Compound & System & Theory & Remark & Number of broken back bonds per cell \\
\hline
rearranged bare (0001)-oriented beta-Si3N4 surface after adsorbing 2.7 × 10¹⁴ Cl atoms/cm² & in-plane supercell area: 1.50 nm2 & r²SCAN+rVV10 & a rebuilt layer, which a real surface needn't reach & 11 \\
initially bare α-MoO3(010), after adsorbing 7.0 HCl per nm² & 1.29 nm² cell & r²SCAN+rVV10 & a rebuilt layer, which a real surface needn't reach; the slab may be too thin & 8 \\
a rearranged form of bare C54-TiSi2(001), after adsorbing 15.3 S per nm² & 1.57 nm² cell & r²SCAN+rVV10 & a rebuilt layer, which a real surface needn't reach & 56 \\
hexagonal La2O3(0001), originally bare, with an adsorbed HCl density of 0.8 nm⁻² & in-plane supercell area: 1.20 nm2 & r²SCAN+rVV10 & - & 0 \\
clean Au(111) surface after uptake of 6.9 O atoms/nm² & in-plane supercell area: 0.87 nm2 & r²SCAN+rVV10 & a rebuilt layer, which a real surface needn't reach & 10 \\
diamond(111), with one H on each top C atom, after adsorbing 1.1 HF per nm² & in-plane supercell area: 0.88 nm2 & r²SCAN+rVV10 & a rebuilt layer, which a real surface needn't reach; this coverage is unstable against its neighbours, or a lower structure was missed & 1 \\
clean Ag(100) surface after uptake of 24.1 F atoms/nm² & in-plane supercell area: 1.33 nm2 & r²SCAN+rVV10 & a rebuilt layer, which a real surface needn't reach & 92 \\
OH-terminated Si(111) (one OH per top Si) with 2.6 OH per nm² replaced by F & in-plane supercell area: 1.15 nm2 & r²SCAN+rVV10 & - & 0 \\
initially bare Al(100), after adsorbing 12.6 S per nm² & 1.27 nm² cell & r²SCAN+rVV10 & a rebuilt layer, which a real surface needn't reach & 53 \\
SrO-terminated tetragonal SrTiO3 (001), originally clean, after adsorbing 0.8 HF per square nanometre & in-plane supercell area: 1.21 nm2 & r²SCAN+rVV10 & - & 0 \\
F-modified m-ZrO2(001) with 7.5 nm⁻² bridge-bonded F, after 2:1 F-for-O substitution of 5.6 O nm⁻² & in-plane supercell area: 1.07 nm2 & r²SCAN+rVV10 & - & 0 \\
initially bare Pd(100), after adsorbing 9.9 Cl per nm² & 1.21 nm² cell & r²SCAN+rVV10 & its electronic state is in doubt; r2SCAN+rVV10's magnetism here may be an artefact & 0 \\
HCl/hydroxylated Y2O3(111) (bixbyite, 1.0 HCl per nm² adsorbed on a surface with 3.1 bridging OH per nm²) & in-plane supercell area: 1.94 nm2 & r²SCAN+rVV10 & a rebuilt layer, which a real surface needn't reach & 2 \\
initially unpassivated 4H-SiC(11-20) with 0.9 nm⁻² adsorbed O & in-plane supercell area: 1.07 nm2 & r²SCAN+rVV10 & a rebuilt layer, which a real surface needn't reach; this coverage is unstable against its neighbours, or a lower structure was missed & 1 \\
initially bare a-Al2O3 with 14.4 HCl adsorbed per nm² & in-plane supercell area: 1.11 nm2 & r²SCAN+rVV10 & a rebuilt layer, which a real surface needn't reach; one patch of a glass that a learned potential made & 18 \\
Cu2O(111) (initially clean) + 2.4 HBr(ads) per nm² & in-plane supercell area: 1.24 nm2 & r²SCAN+rVV10 & a rebuilt layer, which a real surface needn't reach & 14 \\
clean Ta(110) surface after uptake of 13.0 O atoms/nm² & in-plane supercell area: 0.92 nm2 & r²SCAN+rVV10 & - & 0 \\
ZrN(100) from a bare start, with 9.5 N per nm² substituted, each by 3 F & in-plane supercell area: 0.84 nm2 & r²SCAN+rVV10 & a rebuilt layer, which a real surface needn't reach; its electronic state is in doubt & 3 \\
clean Nb(110) surface after uptake of 6.5 F atoms/nm² & in-plane supercell area: 0.92 nm2 & r²SCAN+rVV10 & - & 0 \\
restructured a-SiO2 with OH groups after adsorption of 1.4 HF molecules per nm² & in-plane supercell area: 1.45 nm2 & r²SCAN+rVV10 & a rebuilt layer, which a real surface needn't reach; one patch of a glass that a learned potential made & 2 \\